First-principles data

| Formula | Space group | System | Theory | Bulk modulus B [GPa] |
|---|---|---|---|---|
| Ti2V4MoWGe4 | Cm | - | MACE-MPA-0 (machine-learned potential) | 151 |
| NiMg3 | Pm-3m | - | DFT (LDA) | 67 |
| Y4La4Ba | I4/mmm | - | DFT-r2SCAN | 26 |
| AuAg5La4 | Amm2 | - | PET-MAD-S 1.6 (machine-learned potential) | 54 |
| Ag2Ir2Ca3SrN2 | Pmma | - | DFT-PBEsol | 85 |
| ScRbTe2 | R-3m | - | PET-OMat-S (machine-learned potential) | 29 |
| NiAuSn | I4/mmm | - | MACE-MPA-0 (machine-learned potential) | 92 |
| FeCrTa2 | P42/mmc | - | MACE-MPA-0 (machine-learned potential) | 246 |
| V5Te2 | I4/mmm | - | rVV10 | 72 |
| AlFe8 | I4/mmm | - | PET-OMat-S (machine-learned potential) | 136 |
| PtMoW2 | R-3m | - | EAM (force field) | 148 |
| Al5Rh2Ti | P2/m | - | DFT-PBEsol | 148 |
| CrCo2Sn | Fm-3m | - | DFT-PBEsol | 200 |
| PdBaAs | P-6m2 | - | DFT-PBEsol | 68 |
| MnSrAs | P4/nmm | at p = 4.5 GPa | DFT-PBEsol | 46 |
| Nb12Li7S24 | P-1 | - | DFT-r2SCAN | 62 |